Simulation summary

At the r²SCAN+D3(BJ)-ATM level, Ba2NbO6Sb (C2/m) shows a computed energy gap of 1.44 eV.

According to PET-OMat-S (machine-learned potential), the Nb-W compound Nb3W2 (I4/mmm) (remark: without LO-TO splitting) has a highest Γ-point phonon frequency of 234 cm⁻¹.

According to GAM, cesium beryllium phosphide (CsBe4P3) (P4/mmm) has a directionally averaged hole effective mass (harmonic mean) of 0.278 m_e, a Voigt–Reuss–Hill shear modulus of 39.76 GPa, an aggregate Young's modulus Y (VRH) of 95.65 GPa, a c11 of 151.7 GPa and a c12 of 1.45 GPa.

According to HSE06, ordered Cs0.5Rb0.5ZnBi (P4mm) has an electronic DOS in a window of about ±0.2 eV centered on the Fermi energy of 0.123 states/eV per atom.

At the r2SCAN level, ClNaO2 (C2/c) (+0.5% uniaxial strain along [001]) shows a computed direct gap E_g,dir of 2.951 eV.

At the r2SCAN level, F4H2KTl (I422) shows a volume of 14.4 Å3/atom.

At the PBEsol level, the Hf-Zn-Ga compound Hf2ZnGa (Amm2) shows an E_form of -0.38 eV/atom.

According to r2SCAN, zinc-blende HgSe (F-43m) has a cell parameter a of 6.184 Å, a ρ of 7.854 g/cm3, a ⟨d_NN⟩ of 2.678 Å, a shortest Se–X distance (X in the first shell) of 2.678 Å and a longest center-to-vertex distance in the Se coordination polyhedron of 2.678 Å. In the lab, it shows a = 6.084 Å (zincblende, 298 K) and a density of 8.25 g/cm³ (300 K).

At the HSE06 level, ordered Sb1.5P0.5As2Al (R3m) shows a computed energy gap of 0.00 eV.

At the HSE06 level, BaCuSn (Imm2) (on the lattice of BaAgSn) shows a computed energy gap of 0.00 eV.

According to MACE-MPA-0 (machine-learned potential), Al2CuNiPt2Ti2 (P-4m2) (-2% uniaxial strain along [001]) has a frequency of the lowest Γ-point optical mode (negative values denote imaginary frequencies) of -66.52 cm⁻¹.

According to r²SCAN+D3(BJ), ordered Zr0.5Ti0.5SeTe (P3m1) (+1% uniaxial strain along [11-20]) has a volume of 26.6 Å3/atom.

According to r2SCAN, Rb2MgGeTe4 (I-42m) (-0.8% biaxial strain in the (100) plane) (remark: without LO-TO splitting) has a highest Γ-point phonon frequency of 269 cm⁻¹.

At the LDA+SOC level, ThTeF2 (Pmmn) shows a computed energy gap of 0.89 eV.

At the rMGGAC level, ordered AuAlSe1.5Te0.5 (C2) shows a computed direct gap E_g,dir of 2.112 eV.

At the PBEsol level, In4NP2Sb (P3m1) (remark: without LO-TO splitting) shows a highest Γ-point phonon frequency of 506 cm⁻¹.

At the HSE06 level, the Sc-Hf-Pt compound Sc2HfPt3 (Immm) shows a computed energy gap of 0.00 eV.

At the rev-vdW-DF2 level, the La-Hf-Pd compound LaHfPd2 (P4/mmm) (remark: doubtful) shows a mean magnitude of the group velocity on the Fermi surface of 3.994 10⁵ m/s.

According to HSE06, BaAuSn3 (I4mm) has an electronic DOS in a window of about ±0.2 eV centered on the Fermi energy of 0.205 states/eV per atom.

At the r2SCAN level, TiIrCdAl (F-43m) shows an E_form of -0.52 eV/atom.

According to PET-OMAD-S (machine-learned potential), SrPb5S6 (C2/m) (at 1.5 GPa) (remark: without LO-TO splitting) has a highest Γ-point phonon frequency of 234 cm⁻¹.

According to LDA, manganese zinc gallium germanide (Mn4Zn3GaGe4) (Amm2) (remark: doubtful: it includes the strain energy of another functional's geometry) has an E_form of -0.03 eV/atom.

At the MGGAC level, lithium barium hafnium oxide (Li2BaHfO4) (I-42m) (on the lattice of Li2BaTiO4) shows a computed energy gap of 5.00 eV.

At the PET-MAD-S 1.6 (machine-learned potential) level, Cd2HgS2Se (Cm) shows a highest zone-center phonon frequency of the computed cell of 279.3 cm⁻¹.

At the evGW0@r²SCAN level, Al5N2P3 (Imm2) (on the lattice of Al5N2As3) shows a computed energy gap of 1.28 eV.

At the PBEsol level, the Ti-Rh compound Ti2Rh (I4/mmm) (remark: without LO-TO splitting) shows a highest Γ-point phonon frequency of 346 cm⁻¹.

According to MACE-MPA-0 (machine-learned potential), AsO8PTl6 (P3) has a Voigt–Reuss–Hill shear modulus of 5.30 GPa, an aggregate Young's modulus Y (VRH) of 13.05 GPa, a highest zone-center phonon frequency of the computed cell of 922.3 cm⁻¹, an alloy formation enthalpy from the P63 parent compounds Tl3PO4 and Tl3AsO4 of 0.585 meV/atom, a ν_VRH of 0.231 and a polycrystalline longitudinal sound velocity of 1.531 km/s.

At the r²SCAN+D4 level, barium cadmium selenide (BaCd3Se4) (P63/mmc) (on the lattice of BaCa3Se4) shows a computed energy gap of 0.91 eV.

According to PBEsol, LiIrS2 (P-3m1) has a θ_D from elastic constants of 335.9 K.

At the r2SCAN level, magnesium tantalum sulfide (MgTa2S6) (Imm2) shows an E_form of -1.04 eV/atom.

At the r2SCAN level, the Sr-Ag compound SrAg5 (F-43m) (on the lattice of CaAg5) shows a frequency of the lowest Γ-point optical mode (negative values denote imaginary frequencies) of 59.40 cm⁻¹.

According to PBEsol, the Ba-Li-Al compound Ba2Li3Al (Cm) (on the lattice of Ba2Zn3Al) (remark: doubtful) has an electron-phonon coupling constant λ of 0.370 and a conduction-electron mean free path at 300 K of 2.856 nm.